Within transition-state theory on PBE0-D3(BJ), the gas-phase reaction TaH(OMe)4 → Ta(OMe)3 + MeOH (remark: not checked against measurements; the saddle lies below the separated products) is found to have a log10(k∞/s⁻¹) at 200 °C of -12.0, a log10(k∞/s⁻¹) at 300 °C of -7.5 and a log10(k∞/s⁻¹) at 400 °C of -4.3.

the gas-phase reaction SnH3(NHMe) → SnH4 + HN=CH2 was studied in transition-state theory on ωB97M-V//PBE0-D3(BJ) (remark: not checked against measurements), where its log10(k∞/s⁻¹) at 200 °C equals -17.5, its log10(k∞/s⁻¹) at 300 °C equals -12.2 and its log10(k∞/s⁻¹) at 400 °C equals -8.5.

Within transition-state theory on ωB97M(2)//PBE0-D3(BJ), the gas-phase reaction Hf(iBu)Cl3 → HfHCl3 + Me2C=CH2 (remark: not checked against measurements; the saddle lies below the separated products) is found to have a log10(k∞/s⁻¹) at 200 °C of 1.1, a log10(k∞/s⁻¹) at 300 °C of 3.2 and a log10(k∞/s⁻¹) at 400 °C of 4.7.

the gas-phase reaction SnMe3(NEt2) → SnMe3(NHEt) + C2H4 was studied in transition-state theory on CCSD(T)//PBE0-D3(BJ) (remark: not checked against measurements), where its log10(k∞/s⁻¹) at 200 °C equals -14.6, its log10(k∞/s⁻¹) at 300 °C equals -9.7 and its log10(k∞/s⁻¹) at 400 °C equals -6.3.

Within transition-state theory on CCSD(T)//PBE0-D3(BJ), the gas-phase reaction Si(NHMe)(NMe2)3 → SiH(NMe2)3 + HN=CH2 (remark: not checked against measurements) is found to have a log10(k∞/s⁻¹) at 200 °C of -24.8, a log10(k∞/s⁻¹) at 300 °C of -18.3 and a log10(k∞/s⁻¹) at 400 °C of -13.7.

the gas-phase reaction SiEt(NMe2)3 → SiH(NMe2)3 + C2H4 was studied in transition-state theory on PBE0-D3(BJ) (remark: not checked against measurements), where its log10(k∞/s⁻¹) at 200 °C equals -27.3, its log10(k∞/s⁻¹) at 300 °C equals -20.4 and its log10(k∞/s⁻¹) at 400 °C equals -15.6.

Within transition-state theory on r2SCAN-D4//PBE0-D3(BJ), the gas-phase reaction PH2Ph → PH + C6H6 (remark: not checked against measurements; a structure keeps a stray imaginary mode; the products need a change of spin) is found to have a log10(k∞/s⁻¹) at 200 °C of -11.5, a log10(k∞/s⁻¹) at 300 °C of -7.2 and a log10(k∞/s⁻¹) at 400 °C of -4.1.

the gas-phase reaction SnH3(vinyl) → SnH2 + C2H4 was studied in transition-state theory on CCSD(T)//PBE0-D3(BJ) (remark: not checked against measurements), where its log10(k∞/s⁻¹) at 200 °C equals -11.3, its log10(k∞/s⁻¹) at 300 °C equals -7.0 and its log10(k∞/s⁻¹) at 400 °C equals -4.0.

the gas-phase reaction TaCl4(OMe) → TaHCl4 + HCHO was studied in transition-state theory on PBE0-D3(BJ) (remark: not checked against measurements; the saddle lies below the separated products), where its log10(k∞/s⁻¹) at 200 °C equals -12.0, its log10(k∞/s⁻¹) at 300 °C equals -7.5 and its log10(k∞/s⁻¹) at 400 °C equals -4.4.

the gas-phase reaction ZnH(OSiMe3) → Zn + SiMe3(OH) was studied in transition-state theory on ωB97M(2)//PBE0-D3(BJ) (remark: not checked against measurements), where its log10(k∞/s⁻¹) at 200 °C equals -18.6, its log10(k∞/s⁻¹) at 300 °C equals -13.0 and its log10(k∞/s⁻¹) at 400 °C equals -9.0.

Within transition-state theory on PBE0-D3(BJ), the gas-phase reaction ZrCp2(OtBu)2 → ZrCp2(OH)(OtBu) + Me2C=CH2 (remark: not checked against measurements) is found to have a log10(k∞/s⁻¹) at 200 °C of -14.3, a log10(k∞/s⁻¹) at 300 °C of -9.4 and a log10(k∞/s⁻¹) at 400 °C of -6.0.

the gas-phase reaction Mo(OMe)5 → MoH(OMe)4 + HCHO was studied in transition-state theory on CCSD(T)//PBE0-D3(BJ) (remark: not checked against measurements; the saddle lies below the separated products), where its log10(k∞/s⁻¹) at 200 °C equals -7.5, its log10(k∞/s⁻¹) at 300 °C equals -3.8 and its log10(k∞/s⁻¹) at 400 °C equals -1.3.

Within transition-state theory on r2SCAN-D4//PBE0-D3(BJ), the gas-phase reaction TeH(NEt2) → Te + HNEt2 (remark: not checked against measurements; the products need a change of spin) is found to have a log10(k∞/s⁻¹) at 200 °C of -0.4, a log10(k∞/s⁻¹) at 300 °C of 2.0 and a log10(k∞/s⁻¹) at 400 °C of 3.6.

the gas-phase reaction As(NiPr2)3 → As(NHiPr)(NiPr2)2 + propene was studied in transition-state theory on ωB97M-V//PBE0-D3(BJ) (remark: not checked against measurements), where its log10(k∞/s⁻¹) at 200 °C equals -16.0, its log10(k∞/s⁻¹) at 300 °C equals -10.8 and its log10(k∞/s⁻¹) at 400 °C equals -7.1.

the gas-phase reaction AlH2(NMe2) → AlH + HNMe2 was studied in transition-state theory on CCSD(T)//PBE0-D3(BJ) (remark: not checked against measurements), where its log10(k∞/s⁻¹) at 200 °C equals -16.7, its log10(k∞/s⁻¹) at 300 °C equals -11.4 and its log10(k∞/s⁻¹) at 400 °C equals -7.6.

the gas-phase reaction Ge(tBu)4 → GeH(tBu)3 + Me2C=CH2 was studied in transition-state theory on PBE0-D3(BJ) (remark: not checked against measurements), where its log10(k∞/s⁻¹) at 200 °C equals -26.2, its log10(k∞/s⁻¹) at 300 °C equals -19.0 and its log10(k∞/s⁻¹) at 400 °C equals -14.0.